Calculated properties

Calculations on a surface Rh atom (bonded to 9 Rh, and to O of the adsorbate; 0.1 Å above the adsorbate-free surface's top heavy atom) beside intact adsorbed HCOOH on adsorbate-free Rh(111) (coverage 1.01 per nm²) with r2SCAN+rVV10 (remark: at best metastable, as a reacted form is lower) yield a shortest Rh–Rh bond length of 2.70 Å, a longest Rh-Rh bond distance of 2.72 Å and a rhodium–oxygen bond distance to the adsorbate of 2.13 Å.